1. gaseous SiF2BrI, name: bromodifluoroiodosilane: G0W0@ωB97X-D3(BJ)//ωB97X-D3(BJ) (remark: not checked against measurements) vertical ionization energy from occupied level 11 (counted from the HOMO, degenerate levels as one) 22.2 eV, vertical ionization energy from occupied level 12 (counted from the HOMO, degenerate levels as one) 25.2 eV, vertical ionization energy from occupied level 13 (counted from the HOMO, degenerate levels as one) 38.1 eV
2. HfSiO4 (space group I41/amd), F on O's site next to Y on Hf's site, charge -1, spin 1/2, about Cs symmetry, nucleus: O with 1 Si at 1.64 Å and 2 Hf at 2.12 to 2.18 Å, 2.88 Å from the atom with the most spin: r²SCAN on HSE06 geometries (remark: this charge is never the stable one) ¹⁷O CQ -2.53 MHz, atomic spin population (Voronoi partitioning) 0.067 electrons